Computed values

Task: estimate the PBEsol result for ThNi2Si2 in I4/mmm.
Answer: E<sub>f</sub> -0.91 eV/atom

Q: What does r2SCAN+rVV10 give for orthorhombic Cd<sub>2</sub>MgTe<sub>2</sub>S in Cmc2<sub>1</sub>?
A: The E<sub>f</sub> is -0.82 eV/atom.

Q: What does r2SCAN give for monoclinic lanthanum tantalum nitride (La<sub>2</sub>TaN<sub>3</sub>) in C2/c?
A: The E<sub>f</sub> is -1.51 eV/atom.

Task: estimate the r2SCAN result for orthorhombic scandium zirconium nitride (ScZr<sub>3</sub>N) in Pmn2<sub>1</sub>.
Answer: E<sub>f</sub> -0.81 eV/atom

Q: What does r2SCAN+rVV10 give for tetragonal Ni<sub>4</sub>Pt<sub>5</sub> intermetallic in I4/mmm?
A: The E<sub>f</sub> is -0.12 eV/atom.

Task: estimate the r2SCAN result for rhombohedral Ge<sub>3</sub>As<sub>2</sub>Te<sub>6</sub> in R-3m.
Answer: E<sub>f</sub> 0.01 eV/atom

Q: What does HSEsol give for monoclinic In<sub>15</sub>NiTe<sub>8</sub>S<sub>16</sub> in Cm?
A: The E<sub>f</sub> is -0.54 eV/atom.

Task: estimate the r2SCAN+rVV10 result for orthorhombic KGe<sub>3</sub>AsP<sub>2</sub> in Pmc2<sub>1</sub>.
Answer: E<sub>f</sub> -0.24 eV/atom